In3 O6 W1 (Amm2, orthorhombic), without spin polarization | DFT (r2SCAN) | formation energy per atom: -1.8 eV per atom